1. gaseous HfCl2(OtBu), name: (tert-butoxo)dichlorohafnium: binary-encounter-Bethe (BEB) theory on Hartree-Fock orbitals with an ωB97M-V threshold (remark: not checked against measurements; Hartree-Fock's electronic state may differ from DFT's) peak total electron-impact ionization cross section 21.5 Å², electron energy at the peak of the ionization cross section 76 eV
2. MoF5 on F-precovered Mo(110) (7.1 F/nm²), lateral cell area: 1.12 nm²: rev-vdW-DF2 (remark: this method missed its lab check on clean surfaces; the layer rearranges into a higher form than its reference, and a lower one may exist; it may split as it lands; an adsorbed state may be short-lived) change in adsorption energy from the clean surface (positive if weaker) 0.68 eV